First-principles data

pentavanadium octasulfide (space group P312) by r2SCAN+rVV10 -> ⟨V<sub>Bader</sub>⟩(V) 9.2 Å³, ⟨V<sub>Bader</sub>⟩(S) 20.5 Å³